tetragonal Ti4Pb3BaO12 [I4mm] | MACE-MPA-0 (machine-learned potential) | ΔE_mix vs. P4mm PbTiO3 and P4mm BaTiO3: 0.348 meV atom⁻¹
tetragonal Ti4PbBa3O12 [I4mm] | PBE+U (remark: doubtful: it includes the strain energy of another functional's geometry) | ΔE_mix vs. P4mm PbTiO3 and P4mm BaTiO3: 4.356 meV atom⁻¹
tetragonal Ti2PbBaO6 [I4mm] | SevenNet-0+D3(BJ) (machine-learned potential) | ΔE_mix vs. P4mm PbTiO3 and P4mm BaTiO3: 0.629 meV atom⁻¹